Task: estimate the PET-MAD-S 1.6 (machine-learned potential) result for Ag1 Cu1 Sb1 (space group No. 129).
Answer: volume per atom 18.8 Å³ per atom

Task: estimate the PBEsol result for N6 Ta1 W5 (space group No. 156).
Answer: bulk modulus K 307 GPa